Calculated properties

| Formula | Symmetry | Functional | Result |
|---|---|---|---|
| Ga2 S3 Se1 Zn1 | Cm | HSE | avg. distance from Se to its 3 NNs 2.429 angstrom; avg. distance from S to its 3 NNs 2.318 angstrom |
| Mo2W2Se7S | Cm | r²SCAN+D3(BJ) | avg. distance from Se to its 3 NNs 2.526 angstrom; avg. distance from S to its 3 NNs 2.409 angstrom |
| Pt4S2SeOTe4 | Cm | r²SCAN+rVV10 | avg. distance from Se to its 3 NNs 2.592 angstrom; avg. distance from O to its 3 NNs 2.301 angstrom |
| Hf1 Pt1 S1 Se5 Sn1 | P1 | r²SCAN+rVV10 | avg. distance from Se to its 3 NNs 2.643 angstrom |